| formula | case | functional | remark | U_eff [eV] |
|---|---|---|---|---|
| interstitial O in a-InGaZnO$_{4}$ at a reduced density of 5.24 g/cm³ | at a site where it rests at charge 0 as a peroxide ion, with O bonded to Ga at 1.99 Å, In at 2.21 Å, and O bonded to Zn at 2.07 Å, In at 2.25 Å, Zn at 2.29 Å | HSE06 | a learned potential made the glass; not checked against measurements, and a related check on crystals missed; a single hole may be bound too weakly; one site in one model; includes a lasting rearrangement of the glass; a lower form of another sort isn't counted | -1.59 |